Within PBE, Al3As2Ga2P3 (Cm) is found to have a formation energy of -0.50 eV/atom.